DFT results

Crystal  Space group  System  Method  Frequency ω at which the normalized cumulative κ_L reaches 50% [1/cm]  Frequency ω at which the normalized cumulative κ_L reaches 90% [1/cm]
As2Ba2O8Pd  C2/m, No. 12  calculated at 300 K  r2SCAN meta-GGA  43  204